{"formula": "TeMoO6", "sg": "No. 25", "case": "under an applied pressure of 6 GPa", "xc": "DFT-LDA", "remark": "doubtful", "average DOS within approximately ±0.2 eV of the Fermi level [states/eV per atom]": 0.123}
{"formula": "WNbTe4", "sg": "No. 187", "case": "+1% uniaxial deformation along [1-100]", "xc": "GGA-PBE", "average DOS within approximately ±0.2 eV of the Fermi level [states/eV per atom]": 0.557}
{"formula": "CsV2P2", "sg": "I4/mmm", "xc": "GGA-PBE", "average DOS within approximately ±0.2 eV of the Fermi level [states/eV per atom]": 0.861}
{"formula": "SnCd2S3", "sg": "I4/mmm", "xc": "GGA-PBEsol", "remark": "doubtful", "average DOS within approximately ±0.2 eV of the Fermi level [states/eV per atom]": 0.145}
{"formula": "NiPt2CoSi4", "sg": "No. 6", "xc": "GGA-PBEsol", "average DOS within approximately ±0.2 eV of the Fermi level [states/eV per atom]": 0.265}
{"formula": "WVSi4", "sg": "No. 12", "case": "+2% biaxial strain parallel to (001)", "xc": "GGA-PBE", "average DOS within approximately ±0.2 eV of the Fermi level [states/eV per atom]": 0.343, "E_strained − E_unstrained [meV per atom]": 13.24, "average in-plane stress (tensile positive) [GPa]": 7.764}
{"formula": "VNbTi2N4", "sg": "No. 12", "case": "+0.8% biaxial strain parallel to (100)", "xc": "r²SCAN", "average DOS within approximately ±0.2 eV of the Fermi level [states/eV per atom]": 0.450, "E_strained − E_unstrained [meV per atom]": 1.801, "average in-plane stress (tensile positive) [GPa]": 3.954}
{"formula": "NiCu5", "sg": "No. 187", "xc": "GGA-PBE", "average DOS within approximately ±0.2 eV of the Fermi level [states/eV per atom]": 0.465, "spin polarisation near the Fermi level [%]": -6.50, "maximum site-projected spin moment [μB]": 0.140}